Crystal & Symmetry & System & Theory & Remark & Result \\
\hline
AlB3N4 & Imm2 & at 2 gigapascals & r2SCAN+D3(BJ) & doubtful & mh* (harmonic average over directions) 1.135 mₑ \\
ScSbSe2Te & R3m & uniaxial [1-100] strain of +1.5% & LDA & - & mh* (harmonic average over directions) 0.382 mₑ; elastic strain energy 1.304 meV atom⁻¹; axial stress under uniaxial loading (tensile positive) 1.080 GPa \\
HgZnK4Cl8 & Pm & - & r2SCAN+rVV10 & doubtful & mh* (harmonic average over directions) 1.377 mₑ \\
Mg2SrSb2 & P-3m1 & - & PBEsol+D3(BJ) & - & mh* (harmonic average over directions) 0.220 mₑ \\